First-principles data

We ran LDA on SnCoLa2 (R3m) and found that its atomic volume is 24.4 Å³ per atom.

When Zr6C (P-31m) is calculated with PET-MAD-S 1.6 (machine-learned potential), the atomic volume is 21.3 Å³ per atom.